crystal	case	theory	remark	log10 of the rate constant of crossing the barrier in s⁻¹ (100 °C)	log10 of the rate constant of crossing the barrier in s⁻¹ (200 °C)	log10 of the rate constant of crossing the barrier in s⁻¹ (300 °C)	log10 of the rate constant of crossing the barrier in s⁻¹ (400 °C)
amorphous SiO₂ with 4.1×10¹⁴ OH/cm²	reaction O-H* + O-Sb(OEt)2* → (O)2Sb(OEt)* + EtOH (later ligand exchange; following O-H* + Sb(OEt)3 → O-Sb(OEt)2* + EtOH; the grafted Sb is bonded to one O of the surface), lateral cell area of 1.45 nm²	transition-state theory on ωB97M-V//r2SCAN+rVV10	r2SCAN+rVV10 missed its lab check on barriers; one patch of a glass that a learned potential made	2.7	4.8	6.1	7.1